First-principles data

Task: estimate the DFT-LDA result for a N-on-O substitution (next to 2 Cu) in Ba2CuO3 in Immm, no. 71 (N doping level: 16.7%).
Answer: density of states N(E) averaged over approximately EF ± 0.4 eV 0.354 states/eV per atom